Calculated properties

r2SCAN+rVV10 gives monoclinic (P21/c) HfO2 with V on 6.25% of the cation sites and N on 3.12% of the anion sites (stress-free, one quasi-random Hf30V2O62N2 cell) an average Bader charge of V of 2.16 e, an average Bader charge of Hf of 2.72 e, an average Bader charge of O of -1.35 e and an average Bader charge of N of -1.13 e.
r2SCAN+rVV10 gives (V, N)-codoped Pbcn HfO2 with 12.5% of the cations replaced by V and 6.25% of the anions by N (stress-free, one quasi-random Hf28V4O60N4 cell) an average Bader charge of V of 2.22 e, an average Bader charge of Hf of 2.73 e, an average Bader charge of O of -1.34 e and an average Bader charge of N of -1.21 e.
r2SCAN+rVV10 gives P42/nmc-phase ZrO2 whose cation sites are 12.5% V and whose anion sites are 6.25% N (stress-free, one quasi-random Zr28V4O60N4 cell) (remark: the tetragonal cell is distorted, and is tetragonal only on average) an average Bader charge of V of 2.21 e, an average Bader charge of Zr of 2.69 e, an average Bader charge of O of -1.32 e and an average Bader charge of N of -1.28 e.
r2SCAN+rVV10 gives P21/c monoclinic Hf0.5Zr0.5O2 with cation-site V (6.25%) and anion-site N (3.12%) (stress-free, one quasi-random Hf15Zr15V2O62N2 cell) an average Bader charge of V of 2.16 e, an average Bader charge of Hf of 2.72 e, an average Bader charge of Zr of 2.68 e, an average Bader charge of O of -1.34 e and an average Bader charge of N of -1.13 e.
r2SCAN+rVV10 predicts that P42/nmc HfO2 containing 12.5 cation% V and compensating cation vacancies on 3.12% of the cation sites (stress-free, one quasi-random Hf27V4O64 cell) (remark: the tetragonal cell is distorted, and is tetragonal only on average) has an average Bader charge of V of 2.33 e, an average Bader charge of Hf of 2.73 e and an average Bader charge of O of -1.30 e.
r²SCAN gives V2N (P-31m) an average Bader charge of V of 0.89 e and an average Bader charge of N of -1.79 e.